DFT results

hydroxylated hexagonal La2O3(0001) with a surface OH concentration of 10.0 × 10¹⁴ cm⁻², reaction OH* + AcOH → OAc* + H2O (surface group's replacement), surface cell area 1.20 nm² / r2SCAN+rVV10 (remark: the product isn't quite the equation's) / product-state bond length of the newly formed La–O bond 2.53 Å